* the gas-phase reaction ZnMe(NEtMe) → Zn(NEtMe) + Me: a collision-limit estimate on r2SCAN-D4//PBE0-D3(BJ) (remark: not checked against measurements) log10 of an upper bound on the high-pressure rate constant in s⁻¹ at 200 °C -14.4, log10 of an upper bound on the high-pressure rate constant in s⁻¹ at 300 °C -8.7, log10 of an upper bound on the high-pressure rate constant in s⁻¹ at 400 °C -4.7
* gas-phase reaction TiF4(NHMe2) → TiF4 + HNMe2: a collision-limit estimate on ωB97M(2)//PBE0-D3(BJ) (remark: not checked against measurements) log10 of an upper bound on the high-pressure rate constant in s⁻¹ at 200 °C 7.6, log10 of an upper bound on the high-pressure rate constant in s⁻¹ at 300 °C 9.5, log10 of an upper bound on the high-pressure rate constant in s⁻¹ at 400 °C 10.7
* gas-phase reaction GeCl3Br → GeCl3 + Br: a collision-limit estimate on CCSD(T)//PBE0-D3(BJ) (remark: not checked against measurements) log10 of an upper bound on the high-pressure rate constant in s⁻¹ at 200 °C -17.7, log10 of an upper bound on the high-pressure rate constant in s⁻¹ at 300 °C -11.7, log10 of an upper bound on the high-pressure rate constant in s⁻¹ at 400 °C -7.4
* gas-phase reaction Ti(NHMe)4 → Ti(NHMe)3 + NHMe: a collision-limit estimate on PBE0-D3(BJ) (remark: not checked against measurements) log10 of an upper bound on the high-pressure rate constant in s⁻¹ at 200 °C -17.0, log10 of an upper bound on the high-pressure rate constant in s⁻¹ at 300 °C -10.7, log10 of an upper bound on the high-pressure rate constant in s⁻¹ at 400 °C -6.4
* gas-phase reaction SeHPh → SeH + Ph: a collision-limit estimate on r2SCAN-D4//PBE0-D3(BJ) (remark: not checked against measurements) log10 of an upper bound on the high-pressure rate constant in s⁻¹ at 200 °C -15.2, log10 of an upper bound on the high-pressure rate constant in s⁻¹ at 300 °C -9.5, log10 of an upper bound on the high-pressure rate constant in s⁻¹ at 400 °C -5.5
* gas-phase reaction GeF4(SMe2) → GeF4 + Me2S: a collision-limit estimate on ωB97M-V//PBE0-D3(BJ) (remark: not checked against measurements; at the collision or kT/h limit) log10 of an upper bound on the high-pressure rate constant in s⁻¹ at 300 °C 13.1
* gas-phase reaction ReCp(CO)2(CNMe) → ReCp(CO)2 + CNMe, CNMe: methyl isocyanide: a collision-limit estimate on PBE0-D3(BJ) (remark: not checked against measurements) log10 of an upper bound on the high-pressure rate constant in s⁻¹ at 200 °C -15.6, log10 of an upper bound on the high-pressure rate constant in s⁻¹ at 300 °C -9.7, log10 of an upper bound on the high-pressure rate constant in s⁻¹ at 400 °C -5.7
* gas-phase reaction In(iBu)3 → In(iBu)2 + iBu: a collision-limit estimate on CCSD(T)//PBE0-D3(BJ) (remark: not checked against measurements) log10 of an upper bound on the high-pressure rate constant in s⁻¹ at 200 °C -7.4, log10 of an upper bound on the high-pressure rate constant in s⁻¹ at 300 °C -2.4, log10 of an upper bound on the high-pressure rate constant in s⁻¹ at 400 °C 1.1
* gas-phase reaction SbH2(vinyl) → SbH2 + vinyl: a collision-limit estimate on r2SCAN-D4//PBE0-D3(BJ) (remark: not checked against measurements) log10 of an upper bound on the high-pressure rate constant in s⁻¹ at 200 °C -8.8, log10 of an upper bound on the high-pressure rate constant in s⁻¹ at 300 °C -4.1, log10 of an upper bound on the high-pressure rate constant in s⁻¹ at 400 °C -0.8
* gas-phase reaction HfCl4(PH3) → HfCl4 + PH3: a collision-limit estimate on CCSD(T)//PBE0-D3(BJ) (remark: not checked against measurements) log10 of an upper bound on the high-pressure rate constant in s⁻¹ at 200 °C 12.6
* gas-phase reaction S(OMe)2 → S(OMe) + OMe: a collision-limit estimate on r2SCAN-D4//PBE0-D3(BJ) (remark: not checked against measurements) log10 of an upper bound on the high-pressure rate constant in s⁻¹ at 200 °C -7.9, log10 of an upper bound on the high-pressure rate constant in s⁻¹ at 300 °C -3.2, log10 of an upper bound on the high-pressure rate constant in s⁻¹ at 400 °C 0.1
* gas-phase reaction IrH(PF3)4 → IrH(PF3)3 + PF3: a collision-limit estimate on r2SCAN-D4//PBE0-D3(BJ) (remark: not checked against measurements) log10 of an upper bound on the high-pressure rate constant in s⁻¹ at 200 °C 0.9, log10 of an upper bound on the high-pressure rate constant in s⁻¹ at 300 °C 4.3, log10 of an upper bound on the high-pressure rate constant in s⁻¹ at 400 °C 6.7
* gas-phase reaction Pb(NEt2)2 → Pb(NEt2) + NEt2: a collision-limit estimate on PBE0-D3(BJ) (remark: not checked against measurements) log10 of an upper bound on the high-pressure rate constant in s⁻¹ at 200 °C 1.2, log10 of an upper bound on the high-pressure rate constant in s⁻¹ at 300 °C 4.5, log10 of an upper bound on the high-pressure rate constant in s⁻¹ at 400 °C 6.8
* gas-phase reaction P(nPr)Cl2 → PCl2 + nPr: a collision-limit estimate on PBE0-D3(BJ) (remark: not checked against measurements) log10 of an upper bound on the high-pressure rate constant in s⁻¹ at 200 °C -10.7, log10 of an upper bound on the high-pressure rate constant in s⁻¹ at 300 °C -5.4, log10 of an upper bound on the high-pressure rate constant in s⁻¹ at 400 °C -1.6
* gas-phase reaction SbCl3(py) → SbCl3 + pyridine, py: pyridine: a collision-limit estimate on ωB97M(2)//PBE0-D3(BJ) (remark: not checked against measurements) log10 of an upper bound on the high-pressure rate constant in s⁻¹ at 200 °C 12.5
* gas-phase reaction [AlH2(NH2)]2 → 2 AlH2(NH2): a collision-limit estimate on PBE0-D3(BJ) (remark: not checked against measurements) log10 of an upper bound on the high-pressure rate constant in s⁻¹ at 200 °C -7.4, log10 of an upper bound on the high-pressure rate constant in s⁻¹ at 300 °C -2.7, log10 of an upper bound on the high-pressure rate constant in s⁻¹ at 400 °C 0.5
* gas-phase reaction SiCl3(OtBu) → SiCl2(OtBu) + Cl: a collision-limit estimate on CCSD(T)//PBE0-D3(BJ) (remark: not checked against measurements) log10 of an upper bound on the high-pressure rate constant in s⁻¹ at 200 °C -33.9, log10 of an upper bound on the high-pressure rate constant in s⁻¹ at 300 °C -25.0, log10 of an upper bound on the high-pressure rate constant in s⁻¹ at 400 °C -18.7
* gas-phase reaction YCl2(NCO) → YCl2 + NCO: a collision-limit estimate on ωB97M-V//PBE0-D3(BJ) (remark: not checked against measurements) log10 of an upper bound on the high-pressure rate constant in s⁻¹ at 200 °C -38.9, log10 of an upper bound on the high-pressure rate constant in s⁻¹ at 300 °C -28.9, log10 of an upper bound on the high-pressure rate constant in s⁻¹ at 400 °C -21.9
* gas-phase reaction RuF5 → RuF4 + F: a collision-limit estimate on CCSD(T)//PBE0-D3(BJ) (remark: not checked against measurements) log10 of an upper bound on the high-pressure rate constant in s⁻¹ at 200 °C -8.3, log10 of an upper bound on the high-pressure rate constant in s⁻¹ at 300 °C -3.9, log10 of an upper bound on the high-pressure rate constant in s⁻¹ at 400 °C -0.8
* gas-phase reaction ScCl3(py) → ScCl3 + pyridine, py: pyridine: a collision-limit estimate on ωB97M-V//PBE0-D3(BJ) (remark: not checked against measurements) log10 of an upper bound on the high-pressure rate constant in s⁻¹ at 200 °C -1.0, log10 of an upper bound on the high-pressure rate constant in s⁻¹ at 300 °C 2.2, log10 of an upper bound on the high-pressure rate constant in s⁻¹ at 400 °C 4.5
* the gas-phase reaction BCl2(NMe2) → BCl2 + NMe2: a collision-limit estimate on PBE0-D3(BJ) (remark: not checked against measurements) log10 of an upper bound on the high-pressure rate constant in s⁻¹ at 200 °C -35.8, log10 of an upper bound on the high-pressure rate constant in s⁻¹ at 300 °C -26.1, log10 of an upper bound on the high-pressure rate constant in s⁻¹ at 400 °C -19.3
* gas-phase reaction Zr(NMe2)(OH)3 → Zr(OH)3 + NMe2: a collision-limit estimate on ωB97M(2)//PBE0-D3(BJ) (remark: not checked against measurements) log10 of an upper bound on the high-pressure rate constant in s⁻¹ at 200 °C -20.5, log10 of an upper bound on the high-pressure rate constant in s⁻¹ at 300 °C -13.7, log10 of an upper bound on the high-pressure rate constant in s⁻¹ at 400 °C -8.9
* gas-phase reaction MoH6 → MoH5 + H: a collision-limit estimate on CCSD(T)//PBE0-D3(BJ) (remark: not checked against measurements) log10 of an upper bound on the high-pressure rate constant in s⁻¹ at 200 °C -11.7, log10 of an upper bound on the high-pressure rate constant in s⁻¹ at 300 °C -6.6, log10 of an upper bound on the high-pressure rate constant in s⁻¹ at 400 °C -2.9
* gas-phase reaction AlMe3(NCMe) → AlMe3 + MeCN, NCMe: acetonitrile: a collision-limit estimate on r2SCAN-D4//PBE0-D3(BJ) (remark: not checked against measurements) log10 of an upper bound on the high-pressure rate constant in s⁻¹ at 200 °C 9.3, log10 of an upper bound on the high-pressure rate constant in s⁻¹ at 300 °C 10.7, log10 of an upper bound on the high-pressure rate constant in s⁻¹ at 400 °C 11.7
* gas-phase reaction Ga(NMe2)(OH)2 → Ga(NMe2)(OH) + OH: a collision-limit estimate on PBE0-D3(BJ) (remark: not checked against measurements) log10 of an upper bound on the high-pressure rate constant in s⁻¹ at 200 °C -27.5, log10 of an upper bound on the high-pressure rate constant in s⁻¹ at 300 °C -19.5, log10 of an upper bound on the high-pressure rate constant in s⁻¹ at 400 °C -14.0
* the gas-phase reaction WOCl4(thf) → WOCl4 + THF, thf: tetrahydrofuran: a collision-limit estimate on PBE0-D3(BJ) (remark: not checked against measurements) log10 of an upper bound on the high-pressure rate constant in s⁻¹ at 200 °C 10.5, log10 of an upper bound on the high-pressure rate constant in s⁻¹ at 300 °C 12.0, log10 of an upper bound on the high-pressure rate constant in s⁻¹ at 400 °C 12.9
* gas-phase reaction GeH3(NMe2) → GeH2(NMe2) + H: a collision-limit estimate on r2SCAN-D4//PBE0-D3(BJ) (remark: not checked against measurements) log10 of an upper bound on the high-pressure rate constant in s⁻¹ at 200 °C -17.8, log10 of an upper bound on the high-pressure rate constant in s⁻¹ at 300 °C -11.8, log10 of an upper bound on the high-pressure rate constant in s⁻¹ at 400 °C -7.5
* gas-phase reaction WBr → W + Br: a collision-limit estimate on ωB97M(2)//PBE0-D3(BJ) (remark: not checked against measurements; a ground state's spin is unsure) log10 of an upper bound on the high-pressure rate constant in s⁻¹ at 200 °C -25.2, log10 of an upper bound on the high-pressure rate constant in s⁻¹ at 300 °C -18.3, log10 of an upper bound on the high-pressure rate constant in s⁻¹ at 400 °C -13.5
* gas-phase reaction SiH3(NHMe) → SiH3 + NHMe: a collision-limit estimate on PBE0-D3(BJ) (remark: not checked against measurements) log10 of an upper bound on the high-pressure rate constant in s⁻¹ at 200 °C -23.7, log10 of an upper bound on the high-pressure rate constant in s⁻¹ at 300 °C -16.4, log10 of an upper bound on the high-pressure rate constant in s⁻¹ at 400 °C -11.3
* gas-phase reaction InMeF2 → InMeF + F: a collision-limit estimate on r2SCAN-D4//PBE0-D3(BJ) (remark: not checked against measurements) log10 of an upper bound on the high-pressure rate constant in s⁻¹ at 200 °C -32.7, log10 of an upper bound on the high-pressure rate constant in s⁻¹ at 300 °C -23.9, log10 of an upper bound on the high-pressure rate constant in s⁻¹ at 400 °C -17.7
* gas-phase reaction CuCp(OH2) → CuCp + H2O: a collision-limit estimate on r2SCAN-D4//PBE0-D3(BJ) (remark: not checked against measurements) log10 of an upper bound on the high-pressure rate constant in s⁻¹ at 200 °C 4.6, log10 of an upper bound on the high-pressure rate constant in s⁻¹ at 300 °C 6.6, log10 of an upper bound on the high-pressure rate constant in s⁻¹ at 400 °C 8.0
* gas-phase reaction ZnH(NHtBu) → ZnH + NHtBu: a collision-limit estimate on CCSD(T)//PBE0-D3(BJ) (remark: not checked against measurements) log10 of an upper bound on the high-pressure rate constant in s⁻¹ at 200 °C -20.7, log10 of an upper bound on the high-pressure rate constant in s⁻¹ at 300 °C -14.0, log10 of an upper bound on the high-pressure rate constant in s⁻¹ at 400 °C -9.2